Task: estimate the r2SCAN meta-GGA result for monoclinic Ag3Ga4 [C2/m].
Answer: interband contribution to ε_2 at 3 eV 10 and interband contribution to ε_2 at 5 eV 2.9